Simulation summary

Formula & Symmetry & Case & Functional & Remark & Result \\
\hline
LaSiO & R-3m & gap: own & r2SCAN, with independent particles & - & absorber thickness for OD = 3 at λ = 193 nm 63 nm; refractive index n of the film at 193 nm 1.82; extinction coefficient κ of the film at a wavelength of 193 nm 1.70 \\
Rb₂WO₂F₄ & No. 11 & - & r2SCAN & - & volume 16.7 Å³/atom \\
NaBiSe₂ & No. 166 & - & r2SCAN & - & volume 26.9 Å³/atom \\
LiSbP2O7 & C2 & - & HSE06 & - & calculated bandgap energy 4.55 eV \\
LiCuO₂ & No. 141 & - & r2SCAN+U+rVV10 & - & volumetric mass density 5.15 g/cm3; energy above the convex hull of competing phases 30 meV atom⁻¹ \\
BaGeTeO₆ & No. 149 & (10-11) surface & r2SCAN & may be polar & surface energy σ 0.90 J m-2 \\
perovskite ErGaO₃ & - & - & r2SCAN & - & shear modulus G 97 GPa; elastic modulus (E) 252 GPa \\
Fe₅Co₂Ni & No. 139 & - & r2SCAN & - & shear modulus G 99 GPa; elastic modulus (E) 254 GPa \\